{"compound": "SrPd3Zn2", "space_group": "P6/mmm", "method": "DFT (r2SCAN)", "phonon-limited resistivity at 300 K along the best direction [μΩ cm]": 3.52, "ratio of the highest to the lowest resistivity by direction": 4.73, "phonon-limited resistivity at 77 K by Ziman's formula in r2SCAN [μΩ cm]": 1.39, "rise of the phonon-limited resistivity with temperature at 300 K in r2SCAN [% per K]": 0.351, "Drude lifetime of the electrons at 300 K in r2SCAN [fs]": 23.8, "plasma energy in r2SCAN [eV]": 5.26}
{"compound": "CdI2-type HfS2", "method": "scattering in proportion to the density of states in r2SCAN with spin-orbit coupling", "Seebeck coefficient with 10²¹ electrons per cm³ at 600 K, with scattering in proportion to the density of states [μV/K]": -104, "Seebeck coefficient with 10²¹ holes per cm³ at 600 K, with scattering in proportion to the density of states [μV/K]": 51}
{"compound": "TbTl7", "space_group": "P4/mmm", "method": "DFT (r2SCAN)", "remark": "4f moments left out", "magnetic moment [μB per atom]": 0.00}
{"compound": "NaAcSb2Te", "space_group": "P4/nmm, tetragonal", "method": "r2SCAN+rVV10", "formation energy [eV per atom]": -1.05}
{"compound": "CaNi2Zn2", "space_group": "I4/mmm, tetragonal", "method": "DFT-PBEsol", "calculated band gap [eV]": 0.00}
{"compound": "wurtzite ZnS", "space_group": "P63mc, hexagonal", "method": "DFT (r2SCAN)", "magnetic moment [μB per atom]": 0.00}
{"compound": "HgSi2O4", "space_group": "Imma, orthorhombic", "method": "DFT-PBE", "electron mass in the lightest direction [mₑ]": 0.49, "electron mass in the heaviest direction [mₑ]": 1.16, "density-of-states mass of the electrons [mₑ]": 1.99, "electrons' distance to the next band at their edge [eV]": 1.34, "electrons' least distance to the next band, among the states near their edge [eV]": 0.91, "hole mass in the lightest direction [mₑ]": 0.83}
{"compound": "Ba4PtSe3", "space_group": "Pm-3m, cubic", "method": "r2SCAN, of the electrons alone, at long wavelengths", "birefringence": 0.000, "refractive index": 2.400}
{"compound": "NaCuH3", "space_group": "Pm-3m, cubic", "method": "DFT (r2SCAN)", "volume [Å³ per atom]": 8.3}
{"compound": "KLiSO4", "space_group": "P31c, trigonal", "method": "evGW0", "calculated band gap [eV]": 9.51}
{"compound": "NaSrP", "space_group": "P4/nmm, tetragonal", "method": "DFT (r2SCAN)", "volume [Å³ per atom]": 25.6}
{"compound": "AcAgSb2", "space_group": "Imm2, orthorhombic", "method": "DFT (r2SCAN)", "magnetic moment [μB per atom]": 0.00}
{"compound": "Tl4Sn3O8", "space_group": "P-3m1, trigonal", "system": "carriers: holes", "method": "HSE06 with spin-orbit coupling where it matters, averaged at 300 K", "mean hole mass in HSE06 [mₑ]": 2.73}
{"compound": "RbIrO3", "space_group": "Cmcm, orthorhombic", "method": "DFT (r2SCAN)", "largest atomic moment [μB]": 0.31, "magnetisation [T]": 0.01, "size of the spin polarisation at Fermi level [%]": 5, "lead of parallel spins over the best other order [meV per magnetic atom]": -13}
{"compound": "alpha-Na2UO4", "system": "temperature: 300", "method": "Boltzmann equation in PET-OMat, on a structure that the potential relaxed and DFT didn't", "mean lattice thermal conductivity at 300 K by the Boltzmann equation in a learned potential [W/(m K)]": 2.98, "lattice thermal conductivity in its best direction at 300 K by the Boltzmann equation in a learned potential [W/(m K)]": 5.88, "lattice thermal conductivity in its worst direction at 300 K by the Boltzmann equation in a learned potential [W/(m K)]": 1.49, "ratio of the best direction's lattice thermal conductivity to the worst's at 300 K by the Boltzmann equation in a learned potential": 3.94, "mean lattice thermal conductivity with one isotope of each element at 300 K by the Boltzmann equation in a learned potential [W/(m K)]": 2.99, "mean width of the phonons, as a share of their frequency, at 300 K by the Boltzmann equation in a learned potential [%]": 4.5}
{"compound": "Ga3Si5P2", "space_group": "R3m, rhombohedral", "method": "DFT (r2SCAN)", "magnetic moment [μB per atom]": 0.00}